Computed values

- HgAu2O4 (I4_1/a): r2SCAN volume 13.2 Å³ per atom
- Hf4ZrC5 (I4/m): r2SCAN absorption of a small sphere in water (400 to 700 nm) 16 μm²/μm³, absorption of a small sphere in water (700 to 1350 nm) 6.8 μm²/μm³